| Formula | Symmetry | System | Method | Remark | Formation energy [eV] |
|---|---|---|---|---|---|
| Mg2Cu5Ga4 | Fmmm | neutral Cu-on-Mg antisite, 33-atom cell, from the pure elements | SOGGA | doubtful: it includes the strain energy of another functional's geometry | 0.82 |